Calculated properties

HfScCo (space group Ima2); HSE12s; N(E) within ~0.4 eV of E_F: 0.842 states/eV per atom; highest Gamma-point phonon wavenumber of the calculated cell: 255.0 cm-1
PdPtBr₆ (space group R3̄), in the NiPtBr₆ lattice; PET-OMat-S (machine-learned potential) (remark: without LO-TO splitting); highest-frequency Γ mode without LO–TO splitting: 202 cm-1
ordered InAs₀.₈Sb₀.₂ (space group R3m), pressure: 2 GPa; HSE06; V/N: 28.8 Å^3/atom
NbAl₅ (space group Cm); SevenNet-l3i5 (machine-learned potential); shear modulus (VRH average): 19.25 GPa; polycrystalline Young's modulus (Hill): 54.01 GPa; isotropic Poisson ratio (VRH): 0.403; longitudinal wave velocity of the polycrystalline aggregate: 5.555 km s⁻¹; polycrystalline transverse sound velocity: 2.237 km s⁻¹; Θ_D (elastic): 296.9 K
Ti₂FeB₆ (space group R3̄m); PBEsol; lowest zone-center optical phonon frequency (negative if imaginary): 177.6 cm-1
SnPb₃SeTe₃ (space group R3m); PBEsol (remark: doubtful: the gap is so narrow that the bands may be inverted); m_h* (harmonic average over directions): 0.089 m0
Sr3PdAs4 (space group Immm); LDA (remark: doubtful: it includes the strain energy of another functional's geometry); ΔH_f: -0.91 eV atom⁻¹
LuGeBi (space group Cmcm); SevenNet-l3i5 (machine-learned potential); shear modulus (VRH average): 19.23 GPa; polycrystalline Young's modulus (Hill): 52.55 GPa; isotropic Poisson ratio (VRH): 0.366; longitudinal wave velocity of the polycrystalline aggregate: 3.006 km s⁻¹; polycrystalline transverse sound velocity: 1.382 km s⁻¹; Θ_D (elastic): 158.3 K
ordered InP₀.₅Sb₀.₅ (space group Cm); HSE06; ΔH_f: -0.25 eV atom⁻¹
L12 FePt₃, under uniaxial strain of +3% in the [110] direction, other dimensions fixed; PBEsol (remark: not the ground state); net magnetization: 1.08 μB/atom; vs expt.: unstrained FePt3 (disordered fcc, Fm-3m): saturation moment per atom = 1 μB (disordered by cold working, low temperature)
ordered In₀.₄Ga₀.₆P (space group R3m); GFN1-xTB (tight binding); V/N: 23.7 Å^3/atom
Rb₂Pd₃Se₄ (space group Fmmm); r²SCAN+D3(BJ); m_h* (harmonic average over directions): 0.951 m0